Simulation summary

SiH$_{2}$Cl$_{2}$ on Si-terminated NbSi$_{2}$(10$\bar{1}$2) with 6.5 Br atoms per nm² preadsorbed, in-plane cell area 1.53 nm²; r²SCAN+rVV10//rev-vdW-DF2 (remark: the same calculation in rev-vdW-DF2 missed its lab check on clean surfaces; the surface itself rearranges; an adsorbed state may be short-lived); binding energy to the surface (negative if bound): -0.37 eV
beta-silicon nitride, technetium on the silicon site (TcSi), total magnetic moment 1 μB for q = -2 and 0 μB for q = -3, metastable configuration at q = -3; HISS + one-dimensional multiphonon theory with HSE06 coupling (remark: one charge is never the lowest (negative U); a lower electronic state was found; the repulsion is overstated; such values missed their lab check badly, and real capture can be far faster); σ$_{n}$ (direct multiphonon, 300 K, q = -2): 3.3e-22 cm²
molybdenum disilicide (MoSi$_{2}$) in #139, (001) cleavage with Pd replacing Mo atoms at the fracture plane, C11b structure, 2.44 Pd per nm² or 1 per 4 primitive cells of the plane, charge-neutral cell, cleaved between atomic planes 1.33 Å apart, Si-terminated on both sides; r2SCAN; normal traction T$_{n}$ at rigid opening δ = 2.2 Å: 4.49 GPa
boron phosphide (BP) in #216, Zr substituting for B at the (111) coherent twin boundary, ortho-twin, in the +1 charge state; r²SCAN (VASP); Bader charge of Zr at the site nearest the fault plane: 1.6 e; minimum Zr–P separation for the site nearest the fault plane: 2.338 Å; off-center displacement of Zr at the site closest to the fault plane: 0.91 Å; shortest nearest-neighbour distance d(Zr–P) at a site remote from the fault: 2.336 Å; Zr off-site displacement (far from the fault plane): 0.88 Å
gas-phase ion-pair formation e⁻ + CoCp(py) → Co(py)⁺ + Cp⁻ + e⁻, py: pyridine; PBE0-D3(BJ)//ωB97X-D3(BJ) (remark: not checked against measurements); thermochemical onset at 0 K: 7.32 eV
reaction Rh(C2H4)2(acac)* + O* → Rh(CH3C(O)CHC(CH2)O)(C2H4)2* + OH* on Rh(211) precovered with 7.9 O per nm², 1.78 nm² cell, acac: acetylacetonate; optB88-vdW//rev-vdW-DF2 (remark: the same calculation in rev-vdW-DF2 missed its lab check on clean surfaces' barriers; the barrier may be too high, as the path starts above the reactants' lowest state; it binds differently on the clean surface; the clean surface's cell may differ in width); ΔE$_{a}$,app (covered − clean), with gas-phase reference states: 2.40 eV
monoclinic gallium(III) oxide, complex formed by iron on the gallium site and magnesium on the gallium site (FeGa–MgGa), charge +1, spin 3/2, on the Ga site with 6 O at a mean 2.00 Å and the Ga site with 6 O at a mean 2.00 Å, about C1 symmetry, nucleus: O with 1 Fe at 1.75 Å, 1 Ga at 1.92 Å and 1 Mg at 2.17 Å, 1.75 Å from the atom with the most spin; HSE06 (remark: the ground state is unsure); ¹⁷O principal hyperfine coupling constant (smallest in magnitude): 9.64 MHz; principal component of A(¹⁷O) with the second-largest magnitude: -13.6 MHz; oxygen-17 hyperfine interaction tensor eigenvalue farthest from zero: -28.6 MHz; core contribution to the ¹⁷O Fermi contact term: 7.18 MHz
cyclo[CH2CH2CH2CH2CH2CH2] adsorbed on Ir(100); detailed balance with unit sticking on optB88-vdW//rev-vdW-DF2 (remark: the same calculation in rev-vdW-DF2 missed its lab check on binding energies); log10 of the desorption rate constant in s⁻¹ at 200 °C: 6.5; log10 of the desorption rate constant in s⁻¹ at 300 °C: 8.1; log10 of the desorption rate constant in s⁻¹ at 400 °C: 9.1
S_Si–H complex near the SiO$_{2}$/Si(001) interface (model 3), 3.7 Å from interface 1 on the Si side; HSE06 (remark: one site in one model); total spin moment in charge state -1: 0.00 μ_B
wurtzite gallium(III) nitride in #186, complex formed by lithium on the gallium site and phosphorus on the nitrogen site (LiGa–PN), global-minimum configuration found for each charge state; HSE06 (remark: not checked against measurements); charge-state transition level (-1/-2) referenced to the VBM: 1.97 eV; pressure coefficient of the energy separation from the VBM up to the (-1/-2) level: 13 meV/GPa; pressure dependence of the (-1/-2) level depth below E$_{C}$, d(E$_{C}$ − E$_{T}$)/dP: 26 meV/GPa
initially adsorbate-free anatase TiO$_{2}$(001) with 7.0 × 10¹⁴ O atoms/cm² replaced, 2 Cl for each O, reaction O(surface) + 2 HCl(g) → 2 Cl(surface) + H2O(g), surface area of 1.28 nm² per cell; rev-vdW-DF2//r²SCAN+rVV10 (remark: not checked against measurements; a rebuilt layer, which a real surface needn't reach; the starting surface has a lower form); average ΔE of reaction over the coverage range from zero to the present coverage: -0.85 eV; interval-averaged reaction energy (coverage from 5.5/nm² to the current coverage): -0.14 eV
Al(CH3)2Cl adsorbed on Al-terminated RuAl(100) precovered with 1.9 dmbd per nm², 1.61 nm² cell, dmbd: 2,3-dimethylbutadiene; rev-vdW-DF2 (remark: this method missed its lab check on clean surfaces); binding energy to the surface (negative if bound): -1.59 eV
gas-phase dissociation SbMe2(OSiMe3)⁺ → SbMe2⁺ + OSiMe3; ωB97M-V//ωB97X-D3(BJ) (remark: not checked against measurements); D(0 K): 3.16 eV
the reaction SiH2OC(CH3)(CHC(CH3)(O))* → acac* + SiH2* on Pt(111), acac: acetylacetonate; rev-vdW-DF2 (remark: this method missed its lab check); intrinsic activation energy of the surface step, from the adsorbed reactant: 0.76 eV
adsorbed CHCHC on the mixed Ru/Si-terminated (110) surface of CsCl-type RuSi with a precoverage of 14.4 Si atoms per nm², in-plane cell area 0.97 nm²; rev-vdW-DF2; net adsorbate charge (Bader partitioning of the electron density): -2.62 e; adsorption-induced work function change: -0.19 eV; highest harmonic vibrational frequency of the adsorbate: 2968 1/cm
Sc-terminated ScSi(010) with one Sc atom in the surface plane replaced by S, cell axes ordered c < a < b, S displaced from the lattice site after relaxation; r²SCAN+rVV10 on rescaled rev-vdW-DF2 geometries (remark: the same calculation in rev-vdW-DF2 missed its lab check on pure metals; metastable, as the impurity lies over 1 eV lower away from the site); incorporation energy of S in place of Sc (vs. gaseous H$_{2}$S less H$_{2}$ for S, crystalline Sc for the removed atom): 1.22 eV; segregation energy E$_{seg}$ with respect to the same type of site at a depth of 4.8 Å (negative if this site is favoured): -1.24 eV
monoclinic HfO2 in P21/c, W on Hf's site next to interstitial H, net spin 1 μB at charge 0 and 2 μB at charge -1; DD-r²SCAN (remark: the host also self-traps holes; such values missed their lab check); E$_{em}$^vert (h⁺ capture, initial q = -1): 3.63 eV; vertical photoionization energy for hole emission from charge state 0: 6.31 eV
indium zinc oxide (amorphous, 5 In per 1 Zn), O atom (bonded to 3 In; 3.21 Å from the defect) at an O vacancy (charge 0; the missing O was bonded to 3 In and 1 Zn; nearest metals In at 2.0 Å, In at 2.2 Å, In at 2.5 Å, Zn at 3.3 Å and In at 3.5 Å); HSE06 on r²SCAN geometries (remark: such values missed their lab check; a learned potential made the glass; it may ionize in a larger cell); ¹⁷O NMR quadrupolar coupling parameter C_Q: 5.67 MHz
4H-silicon carbide, vanadium on the silicon site, 4H polytype, charge 0, spin 1/2, on the quasi-cubic site of Si, about Cs symmetry, nucleus: Si with 4 C at 1.87 to 1.90 Å, 3.13 Å from the atom with the most spin, mean of 4 alike; r²SCAN on HSE06 geometries (remark: the isotropic part lacks core polarization); ²⁹Si Fermi contact term: -28.9 MHz; ²⁹Si anisotropic hyperfine parameter b (with A∥ = a + 2b): -1.71 MHz
boron nitride (BN) in #216, vanadium on the boron site, charge 0, spin 1, about Td symmetry, nucleus: B with 4 N at 1.52 to 1.58 Å, 2.61 Å from the atom with the most spin, mean of 12 alike; HSE06 (remark: in a test radical the isotropic part was over 25% off the all-electron value); isotropic component of the boron-11 hyperfine interaction: 7.05 MHz; ¹¹B anisotropic hyperfine constant b (A∥ = a + 2b): 1.40 MHz
P_C + H near the 4H-SiC/SiO$_{2}$ interface (polar faces), 3.8 Å into the 4H-SiC from its (0001) silicon-face interface with SiO$_{2}$ (interface 1); HSE06 (remark: one site in one model; the passivant doesn't stay bonded at the defect; not checked against measurements); energy to release H into an interstitial site 7.0 Å into 4H-SiC, Fermi level at the 4H-SiC valence-band maximum: -0.27 eV; binding energy (positive if bound) relative to interstitial H 7.0 Å into the 4H-SiC, Fermi level at mid-gap of 4H-SiC: 0.18 eV; E$_{b}$ (positive = bound) vs. H_i at 7.0 Å depth in 4H-SiC, E$_{F}$ = E$_{CBM}$ of 4H-SiC: 0.63 eV
indium gallium oxide (amorphous, 1 In per 5 Ga), Ga atom (bonded to 5 O; 3.67 Å from the defect) at interstitial H (charge -1; as a hydroxyl; nearest metals Ga at 2.4 Å, Ga at 2.6 Å, Ga at 2.7 Å, Ga at 2.7 Å and Ga at 2.8 Å); r2SCAN (remark: not checked against measurements; a learned potential made the glass; metals trap two of the electrons, and in HSE06 such forms are almost never as stable as charge +1; without the cell's charged background, about 0.2 eV higher per unit of positive charge; with the core hole its sign may differ); Ga 1s binding energy shift without final-state effects, relative to the Ga average in the defect-free film: -0.07 eV; initial-state contribution to the Ga 1s binding energy shift, referenced to the same atom with no defect present: -0.12 eV
amorphous In-Ga oxide (In:Ga = 1:2), In atom (bonded to 5 O; 3.75 Å from the defect) at an O vacancy holding one H (charge -1; as H on metal; the missing O was bonded to 3 In and 1 Ga; nearest metals Ga at 1.8 Å, In at 2.2 Å, In at 2.4 Å, In at 2.7 Å and Ga at 2.8 Å); LAK on r²SCAN geometries (remark: such values missed their lab check, which had only other elements; a learned potential made the glass; metals trap two of the electrons, and in HSE06 such forms are almost never as stable as charge +1; includes a lasting rearrangement of the glass); ¹¹⁵In quadrupolar coupling constant C_Q: 206 MHz
clean Ge(100)-p(2×2) with buckled dimers, C atom (bonded to 3 H and C) of intact adsorbed Pt(MeCp)Me3, coverage = 0.78/nm2; HSE06 ΔSCF on r²SCAN+rVV10 geometries (remark: its lab check passed, but had no case like this; partly dissociated, with a bond stretched by over 18%; at best metastable, as a reacted form is lower); E$_{B}$(C 1s) (adsorbate-free surface E$_{vac}$ = 0, calibrated to one experimental line): 289.82 eV
amorphous InGaZnO$_{4}$ generated with a cooling rate of 270 K/ps, O atom (bonded to 2 In and 1 Ga; 3.46 Å from the defect) at an O vacancy with one H 3.5 Å away (charge -1; as H on metal; the missing O was bonded to 1 In and 3 Zn; the metals nearest to the vacant site are In at 1.6 Å, In at 1.8 Å, Zn at 2.0 Å, Zn at 3.6 Å and In at 3.9 Å); r2SCAN (remark: such values missed their lab check; a learned potential made the glass; metals trap two of the electrons, and in HSE06 such forms are almost never as stable as charge +1; includes a lasting rearrangement of the glass); ¹⁷O NMR quadrupolar coupling parameter C_Q: 4.62 MHz; asymmetry parameter of the nuclear quadrupole interaction: 0.49
amorphous In-Ga-Zn-O (In:Ga:Zn = 3:1:2), O atom (bonded to 2 In, 1 Ga and 1 Zn; to 1 In, 1 Ga and 1 Zn without the defect; 3.81 Å from the defect) at interstitial H (charge +1; as a hydroxyl; nearest metals Ga at 2.3 Å, In at 2.7 Å, In at 2.7 Å, In at 2.9 Å and In at 2.9 Å); LAK on r²SCAN geometries (remark: such values missed their lab check; a learned potential made the glass; includes a lasting rearrangement of the glass); ¹⁷O NMR quadrupolar coupling parameter C_Q: -2.86 MHz
gaseous SiF2(NiPr2), name: (diisopropylamido)difluorosilicon; binary-encounter-Bethe (BEB) theory on G0W0 levels//ωB97X-D3(BJ) (remark: this method missed its lab check); maximum total electron-impact ionization cross section: 24.0 Å²
near-interface O vacancy in a-SiO$_{2}$/β-Ga$_{2}$O$_{3}$($\bar{2}$01), 2.9 Å into the β-Ga2O3 from interface 1, at a site bonded to 4 Ga, Fermi level at the VBM of β-Ga2O3, against O2 molecules; HSE06 (remark: one site in one model; not converged with the cell's size; not checked against measurements); E$_{f}$ (q = +2): -1.37 eV; E$_{f}$ (q = -2): 12.07 eV
Co(tmeda)Cl2 adsorbed on Co/Si-terminated CoSi(100) precovered with 3.8 I per nm², 1.56 nm² cell, tmeda: tetramethylethylenediamine; optB88-vdW//rev-vdW-DF2 (remark: the same calculation in rev-vdW-DF2 missed its lab check on clean surfaces; the search may have missed a lower arrangement of the layer; it binds differently on the clean surface); change in E$_{ads}$ with respect to the pristine surface (positive = less strongly bound): 0.96 eV
transition state of the gas-phase addition MoO2(acac)2 + Si2H6 → MoO(SiH3O)(SiH3)(acac)2, singlet path; acac: acetylacetonate; ωB97X-D3(BJ); imaginary frequency magnitude: 272 1/cm; d(Mo–Si) of the additional bond between the reactants: 2.85 Å; Mo-Si Mayer bond order (extra bond between the reactants): 0.34; net charge of the first reactant fragment from Hirshfeld population analysis: 0.15 e
amorphous In-Ga-Zn oxide (In:Ga:Zn = 1:4:1), O atom (bonded to 1 In, 2 Ga and 1 Zn; 3.85 Å from the defect) at interstitial H (charge +1; as a hydroxyl; nearest metals Ga at 2.4 Å, Ga at 2.4 Å, Ga at 2.7 Å, In at 3.1 Å and Ga at 3.1 Å); r2SCAN (remark: not checked against measurements; a learned potential made the glass; without the cell's charged background, about 0.2 eV higher per unit of positive charge; with the core hole its sign may differ); O 1s binding energy shift without final-state effects, relative to the O average in the defect-free film: 0.77 eV; initial-state contribution to the O 1s binding energy shift, referenced to the same atom with no defect present: 0.09 eV
the reaction MoO2F2* → MoO2F* + F* on Mo(110) precovered with 10.7 NH per nm², 1.12 nm² cell; RPBE//rev-vdW-DF2 (remark: the barrier may be too high, as the path starts above the reactants' lowest state; the layer rearranges into a higher form than its reference, and a lower one may exist); E$_{TS}$ relative to the gas-phase reactant: 0.05 eV; ΔE$_{a}$,app (covered − clean), with gas-phase reference states: 2.07 eV